* B1 PbTe(001) surface, 9.8 Å film: MACE-MPA-0 (machine-learned potential) surface energy σ 0.2 J/m^2
* gadolinium indium oxide (GdInO<sub>3</sub>) in C2/m, no. 12: DFT-PBE maximum atom-resolved spin moment 6.772 μ_B
* beta-LiAsSe<sub>2</sub>(010) surface, 5.4 Å film: r2SCAN+D3(BJ) EA 4.3 eV
* aluminum selenide (Al<sub>2</sub>Se<sub>3</sub>) in Cc, no. 9, neutral missing Se atom (site 3 of 3), 30-atom cell, Se-rich: DFT (LDA) energy of formation 2.4 eV